{"formula": "zirconium titanate (ZrTiO4)", "sg": "P2/c", "case": "(001)-oriented surface, 7.6 Å slab", "xc": "HSE", "electron affinity [eV]": 3.15}
{"formula": "2H-germanium", "case": "(0001)-oriented surface, slab thickness 6.7 Å, H-passivated", "xc": "PET-OMAD-S (machine-learned potential)", "surface energy relative to the bulk and H2 molecules [J/m²]": 0.265}
{"formula": "CuAu-ordered InGaP2", "xc": "GGA-PBEsol", "lattice constant a [Å]": 3.988, "lattice constant c [Å]": 5.692, "density [g/cm³]": 4.522, "mean distance to the nearest neighbour [Å]": 2.417, "mean distance from In to its 4 nearest neighbours [Å]": 2.521}
{"formula": "wurtzite CdS", "sg": "P63mc", "case": "(11-20) surface, 10.3 Å film", "xc": "GGA-PBEsol", "mean distance to the nearest neighbour [Å]": 2.484, "distance between the film's outermost nuclei [Å]": 8.554, "shortest distance between two atoms [Å]": 2.438}
{"formula": "platinum ditelluride (PtTe2)", "case": "In-on-Pt substitution (In_Pt) in a sheet, with 25% indium", "xc": "BLYP", "work function [eV]": 4.60}
{"formula": "rhombohedral lanthanum oxide fluoride", "case": "(0001)-oriented surface, 20.1 Å slab", "xc": "HSE06@PBE", "electron affinity [eV]": 0.75}
{"formula": "CdHgZnTe3", "sg": "P3m1", "case": "(11-20)-oriented surface, 6.7 Å slab", "xc": "HSEsol", "electron affinity [eV]": 3.65}
{"formula": "CsTlClI", "sg": "P4mm", "xc": "PET-OMat-S (machine-learned potential)", "volume [Å³ per atom]": 48.4}